Calculated properties

According to hybrid DFT (HSE06), W on Ga's site with added H near the interface of amorphous SiO2 on β-Ga2O3(-201) (site 2.6 Å deep in the β-Ga2O3 layer from interface 1) (remark: one site in one model; this method missed its lab check) has an isotropic HFCC (183W) of the atom with the largest spin population, charge state +3 of -73.6 MHz.

According to HSE06 on r²SCAN geometries, (111) cleavage with Li occupying interstitial sites on the fracture plane in C [Fd-3m] (lithium sheet concentration 4.56/nm², equivalent to 1 in every 4 primitive planar cells, neutral supercell, split at an interlayer distance of 1.54 Å) (remark: not checked against measurements; may depend on the slab's thickness; less certain, as the guest may lift the face's reconstruction) has a change in relaxed ideal work of fracture per Li atom (energy at the new surface minus that in the bulk, negative if embrittling) of -8.47 eV, a change in relaxed work of separation ΔW_sep/W_sep,0 relative to the pure crystal of -75.3 % and a relaxed cleavage energy (sum over both faces) of 2.03 J/m2.

At the RPBE at r²SCAN's lattice level, a nearest-neighbor C_Al–Ge_Al pair in α-Al2O3 (charge 0, C3 symmetry, local vibrational mode: the only one) (remark: its lab check passed, but had no case like this) shows a wave number within the harmonic approximation of 949 cm⁻¹.

At the DFT (r2SCAN) level, Ge (Fd-3m) substitutionally doped with 1.4×10²¹ cm⁻³ Ti (3.12 at.%) (r2SCAN cell size and shape kept as before doping, periodically spaced neutral dopants, local point group -43m) (remark: not checked against measurements) shows an average first-shell distance around titanium of 2.517 angstrom, an off-site displacement of the titanium atom of 0.00 angstrom and an average first-nearest-neighbor (1NN) distance at the host site prior to substitution of 2.458 angstrom.

According to PBE0-D3(BJ)//ωB97X-D3(BJ), the gas-phase abstraction Ru(CH3)Cp(CO)2 + NH2 → Ru(CH2)Cp(CO)2 + NH3 (remark: the same calculation in ωB97M-V missed its lab check on transition metals' reaction enthalpies) has an enthalpy change of the reaction at 298 K of -32.3 kJ/mol.

According to transition-state theory with Eckart tunneling on ωB97M-V//ωB97X-D3(BJ), gas-phase ligand exchange between SiCl(CH3)3 and GeH4 to form SiH(CH3)3 and GeH3Cl (remark: not checked against measurements) has a log10 of the high-pressure-limit rate constant (cm³ molecule⁻¹ s⁻¹) at 100 °C of -42.8, a log10 of the high-pressure-limit rate constant (cm³ molecule⁻¹ s⁻¹) at 200 °C of -36.5, a log10 of the high-pressure-limit rate constant (cm³ molecule⁻¹ s⁻¹) at 300 °C of -32.3 and a log10 of the high-pressure-limit rate constant (cm³ molecule⁻¹ s⁻¹) at 400 °C of -29.4.

At the r²SCAN+rVV10//rev-vdW-DF2 level, RhH(PF3)4 on NH-precovered Rh(111) (5.7 NH/nm²) (in-plane cell area 1.57 nm²) (remark: the same calculation in rev-vdW-DF2 missed its lab check on clean surfaces; an adsorbed state may be short-lived; the slab's lower magnetic state isn't used; it binds differently on the clean surface) shows an adsorption energy difference from the bare surface (positive if weaker) of 0.18 eV.

At the hybrid DFT (HSE06) level, a nearest-neighbor Ga_Hf–W_Hf pair in Hf1 O4 Zr1 [Pc] (chemically ordered alloy, most stable configuration at every charge state) (remark: it may have changed its form; not checked against measurements) shows a change in defect formation energy at +2% biaxial strain in the (001) plane for charge state +1, with the Fermi level at the VBM of -154 meV.

At the DFT (r2SCAN) level, a nearest-neighbor As_N–B_Ga pair in Ga1 N1 (charge +1, Cs symmetry, local vibrational mode: the 4th highest of 7, mostly of atoms other than the defect's B, in a phonon gap) shows a fraction of the mode's kinetic energy on an N atom 1.58 Å from the defect's B (larger fraction of 2 such atoms) of 0.45, a mode kinetic energy fraction on N at 1.58 Å from the defect B atom (lower value of 2 such neighbors) of 0.27, a fraction of the mode's kinetic energy on one N atom 1.57 Å from the defect B atom of 0.05 and a proportion of the vibrational mode's kinetic energy localised on the boron of the defect of 0.04.

At the RPBE//rev-vdW-DF2 level, the reaction Ti(N(CH3)2)2Cl2* → Ti(N(CH3)2)Cl2* + N(CH3)2* on Si-terminated C54-TiSi2(111) precovered with 8.8 Si per nm² (in-plane cell area 1.36 nm²) (remark: DFT didn't follow the whole path; it binds differently on the clean surface) shows a coverage-induced shift of the transition-state energy from its clean-surface value, both relative to the gas phase of 0.79 eV.

According to HSE06 on r²SCAN+rVV10 geometries, a bilayer of GaSe-type GaInSe2 (Se-Ga-In-Se from the bottom) on ZrSe2 in AbC BccB stacking (sites labeled bottom to top, uppercase for anions and lowercase for cations, strained to the same lattice parameter) (remark: not checked against measurements) has a VBM relative to the vacuum level above (at 0.18 of the way from Γ to K) of -6.497 eV, a layer-projected weight of the valence band maximum (VBM) on layer 1 from the bottom of 18 %, a layer-projected weight of the valence band maximum (VBM) on layer 2 from the bottom of 82 %, a conduction band minimum at M relative to the top vacuum level of -5.259 eV, a contribution of layer 1 from the bottom to the conduction band minimum of 99 % and a contribution of layer 2 from the bottom to the conduction band minimum of 1 %.

At the PBEsol on r²SCAN geometries level, interstitial Ag in amorphous Zr41Si11N48 (optimized from starting points in the largest free-volume pockets, avg. over sites) (remark: not checked against measurements; a learned potential made the glass) shows a solution energy with respect to elemental bulk Ag of 0.87 eV.

According to r²SCAN ΔSCF, a nearest-neighbor C_O–Sr_Hf pair in monoclinic HfO2 (charge -2, on the O site with 3 Hf at 2.04 to 2.14 Å, atom: Hf with 6 O at 1.97 to 2.49 Å and 1 C at 2.11 Å, 2.1 Å from the defect) (remark: such values missed their lab check, which had only other elements; the frozen core may make Hf's shifts 10 to 20% too large) has a Hf 4f core-level binding energy shift from the defect-free crystal of -1.38 eV, a Hf 4f initial-state CLS vs. defect-free bulk of -1.17 eV and a final-state relaxation contribution to the Hf 4f BE shift from the perfect-lattice value of -0.21 eV.

At the LC-ωPBE-D3(BJ)/SMD//B3LYP-D4 level, the aqueous cleavage of the Si-N bond of Si(NH2)3-N(SiH3)2 (a cluster model of silicon nitride) by OH⁻ with N(CH3)4⁺ (3 further explicit waters, etchant at 1 mol/L, its parts already together, associative path) (remark: this method missed its lab check; no saddle was found, so a constrained structure stands in for it) shows a Gibbs free energy of TS2 (Si–N bond cleavage) relative to the separated reactants at 25 °C of 57.0 kJ/mol.

At the r²SCAN+rVV10 level, TiO2:Ga,Li (rutile, 1 Ga_Ti + 1 Li_i in 16 f.u.) (most stable ordering identified (Cm), optimized at zero stress) (remark: not checked against measurements; the rutile cell can't hold a distortion that may lower it) shows an oxygen character of the valence-band-edge states of 0.98, a Ti character of the CBM of 0.94 and an O character of the CBM of 0.06.

At the hybrid DFT (HSE06) level, interstitial Zr in cubic BAs [F-43m] (in the lowest form on its migration path) (remark: not checked against measurements) shows a minimum principal component of the elastic dipole tensor for q = 0 (positive = expansive) of 13.2 eV, a middle principal value of the elastic dipole tensor Pij at q = 0 (positive = expands the crystal) of 13.2 eV and a highest principal component of the elastic dipole tensor, P_max (charge state 0, positive for expansion of the host) of 51.6 eV.